| crystal | case | method | remark | result |
|---|---|---|---|---|
| a-InZnO (In:Zn = 1:2) | metal with a share of the trapped electrons at an O vacancy holding one H (charge -1; with two electrons trapped on metals) | LAK ΔSCF on r²SCAN geometries | not checked against measurements; a learned potential made the glass; most sites may ionize in a larger cell; most sites are probably less stable than at charge +1 | 1σ spread of the In 3d core-level binding-energy shift over 7 sites where that atom is In 0.22 eV |
| amorphous 2:1:2 indium-gallium-zinc oxide | metal atom (of those within 4 Å) whose 1s level changes most at an O vacancy (charge +2) | HSE06 ΔSCF on r²SCAN geometries | not checked against measurements; a learned potential made the glass; some sites include a lasting rearrangement of the glass | 1σ spread of the In 3d core-level binding-energy shift over 9 sites where that atom is In 0.25 eV; 1σ spread of the Zn 2p core-level binding-energy shift over 5 sites where that atom is Zn 0.58 eV |
| a-InZnO (In:Zn = 2:1) | metal atom (of those within 4 Å) whose 1s level changes most at an O vacancy (charge +2) | LAK ΔSCF on r²SCAN geometries | not checked against measurements; a learned potential made the glass; some sites include a lasting rearrangement of the glass | 1σ spread of the In 3d core-level binding-energy shift over 5 sites where that atom is In 0.11 eV |
| low-density a-InGaZnO4 model with ρ = 5.53 g·cm⁻³ | metal with a share of the trapped electrons at interstitial H (charge -1; with two electrons trapped on metals) | HSE06 ΔSCF on r²SCAN geometries | not checked against measurements; a learned potential made the glass; some sites may ionize in a larger cell; some sites aren't minima in HSE06; most sites include a lasting rearrangement of the glass; most sites are probably less stable than at charge +1 | 1σ spread of the In 3d core-level binding-energy shift over 38 sites where that atom is In 0.30 eV |
| amorphous 1:1:4 indium-gallium-zinc oxide | metal atom (of those within 4 Å) whose 1s level changes most at an O vacancy (charge +2) | LAK ΔSCF on r²SCAN geometries | not checked against measurements; a learned potential made the glass; some sites include a lasting rearrangement of the glass | 1σ spread of the In 3d core-level binding-energy shift over 4 sites where that atom is In 0.11 eV; 1σ spread of the Zn 2p core-level binding-energy shift over 11 sites where that atom is Zn 0.34 eV |
| amorphous In-Ga oxide (In:Ga = 2:1) | metal with a share of the trapped electrons at interstitial H (charge -1; with two electrons trapped on metals) | HSE06 ΔSCF on r²SCAN geometries | not checked against measurements; a learned potential made the glass; some sites may ionize in a larger cell; some sites aren't minima in HSE06; some sites include a lasting rearrangement of the glass; most sites are probably less stable than at charge +1 | 1σ spread of the In 3d core-level binding-energy shift over 11 sites where that atom is In 0.31 eV |
| amorphous In-Ga-Zn oxide (In:Ga:Zn = 3:2:1) | metal atom (of those within 4 Å) whose 1s level changes most at an O vacancy (charge +2) | r²SCAN ΔSCF | not checked against measurements; a learned potential made the glass | 1σ spread of the In 3d core-level binding-energy shift over 4 sites where that atom is In 0.21 eV |
| amorphous In-Ga-Zn oxide (In:Ga:Zn = 4:2:3) | nearest metal to an H on metal at interstitial H (charge -1) | HSE06 ΔSCF on r²SCAN geometries | not checked against measurements; a learned potential made the glass; some sites include a lasting rearrangement of the glass; most sites probably have a lower form | 1σ spread of the In 3d core-level binding-energy shift over 14 sites where that atom is In 0.21 eV; 1σ spread of the Zn 2p core-level binding-energy shift over 7 sites where that atom is Zn 0.20 eV |
| In2O3 (amorphous) | nearest metal to an H on metal at an O vacancy holding one H (charge +1) | LAK ΔSCF on r²SCAN geometries | not checked against measurements; a learned potential made the glass; some sites include a lasting rearrangement of the glass | 1σ spread of the In 3d core-level binding-energy shift over 12 sites where that atom is In 0.23 eV |
| a-InZnO (In:Zn = 5:1) | metal with a share of the trapped electrons at interstitial H (charge -1; with two electrons trapped on metals) | LAK ΔSCF on r²SCAN geometries | not checked against measurements; a learned potential made the glass; most sites may ionize in a larger cell; most sites include a lasting rearrangement of the glass; most sites are probably less stable than at charge +1 | 1σ spread of the In 3d core-level binding-energy shift over 13 sites where that atom is In 0.22 eV |
| amorphous 10:1:1 indium-gallium-zinc oxide | nearest metal to an H on metal at an O vacancy holding two H (charge +2) | HSE06 ΔSCF on r²SCAN geometries | not checked against measurements; a learned potential made the glass | 1σ spread of the In 3d core-level binding-energy shift over 4 sites where that atom is In 0.24 eV |
| amorphous 3:1:1 indium-gallium-zinc oxide | metal with a share of the trapped electrons at interstitial H (charge -1; with two electrons trapped on metals) | HSE06 ΔSCF on r²SCAN geometries | not checked against measurements; a learned potential made the glass; most sites may ionize in a larger cell; most sites include a lasting rearrangement of the glass; most sites are probably less stable than at charge +1 | 1σ spread of the In 3d core-level binding-energy shift over 17 sites where that atom is In 0.30 eV |
| a-InZnO (In:Zn = 1:3) | metal with a share of the trapped electrons at an O vacancy holding one H (charge -1; with two electrons trapped on metals) | HSE06 ΔSCF on r²SCAN geometries | not checked against measurements; a learned potential made the glass; most sites may ionize in a larger cell; some sites include a lasting rearrangement of the glass; most sites are probably less stable than at charge +1 | 1σ spread of the In 3d core-level binding-energy shift over 5 sites where that atom is In 0.27 eV; 1σ spread of the Zn 2p core-level binding-energy shift over 10 sites where that atom is Zn 0.33 eV |
| amorphous In-Ga-Zn oxide (In:Ga:Zn = 1:1:2) | metal with a share of the trapped electrons at an O vacancy holding one H (charge -1; with two electrons trapped on metals) | r²SCAN ΔSCF | not checked against measurements; a learned potential made the glass; most sites may ionize in a larger cell; most sites include a lasting rearrangement of the glass; most sites are probably less stable than at charge +1 | 1σ spread of the In 3d core-level binding-energy shift over 14 sites where that atom is In 0.25 eV |
| amorphous In-Ga-Zn oxide (In:Ga:Zn = 4:1:1) | metal atom (of those within 4 Å) whose 1s level changes most at an O vacancy (charge +2) | HSE06 ΔSCF on r²SCAN geometries | not checked against measurements; a learned potential made the glass; most sites include a lasting rearrangement of the glass | 1σ spread of the In 3d core-level binding-energy shift over 13 sites where that atom is In 0.42 eV |